When Ti2PdRhZn2In2 (P-4m2) is calculated with r2SCAN, the density of states within about 0.2 eV of the Fermi level is 0.304 states/eV per atom.
When CaMgS2 (P4/mmm) (+1.2% biaxial strain in the (001) plane) is calculated with HSE06+BSE, the refractive index at 589 nm with excitons is 2.555.
When Ba2AuCu (R3m) is calculated with TM (remark: doubtful: it includes the strain energy of another functional's geometry), the energy of formation is -0.25 eV/atom.
When KAgZn3O4 (Cm) is calculated with PBEsol, the energy of formation is -1.16 eV/atom.
We ran PBEsol on NbMoRhAl (P4mm) and found that its density of states within about 0.2 eV of the Fermi level is 0.835 states/eV per atom, its mean Fermi velocity is 2.961 10⁵ m/s, its Drude plasma energy (mean over directions) is 4.194 eV, its Drude plasma energy (in the basal plane) is 4.568 eV, its Drude plasma energy (along c) is 3.322 eV and its resistivity times mean free path, ρλ (mean over directions) is 10.13 10⁻¹⁶ Ω m².
When C49 TiSi2 (Cmcm) is calculated with LDA, the density of states within about 0.2 eV of the Fermi level is 0.255 states/eV per atom.
When Ag2SnTe3 (Imm2) is calculated with PET-OMat-S (machine-learned potential) (remark: metallic, and in good metals electrons carry most of the heat; the lattice part leaves out scattering by electrons, so may be too high), the lowest optical phonon at the zone centre (negative if imaginary) is 26.07 cm⁻¹, the mean lattice thermal conductivity at 300 K is 1.244 W/(m K) and the mean lattice thermal conductivity at 300 K with a single isotope of each element is 1.248 W/(m K).
When LiI (P-3m1) is calculated with vdW-DF2, the lowest optical phonon at the zone centre (negative if imaginary) is 46.02 cm⁻¹.
We ran PBEsol on BeCu2Br4 (I-42m) (remark: doubtful: two programs disagree under PBEsol) and found that its Poisson's ratio (Hill average) is 0.302 and its longitudinal speed of sound in a polycrystal is 3.175 km/s.
When InGaTe2S (Cm) is calculated with rVV10, the volume is 30.0 Å³/atom.
We ran CAM-B3LYP on alpha-PbO (P4/nmm) and found that its computed band gap is 4.51 eV. In the lab, it shows a band gap of 1.92 eV (α-PbO litharge, tetragonal).
We ran HSE12 on CuIn3P2S2 (P-4m2) and found that its computed band gap is 1.42 eV.
We ran PBEsol on ScZnInO4 (Imma) and found that its energy of formation is -2.25 eV/atom.
We ran HSE06 on perovskite YRuO3 and found that its net moment is 0.20 μB/atom.
We ran MVS on Tl2PbICl3 (Cm) and found that its mean electron mass is 0.76 m_e.
We ran DD-r2SCANH on IBrCl2 (P-1) (at p = 4 GPa) and found that its computed band gap is 2.72 eV.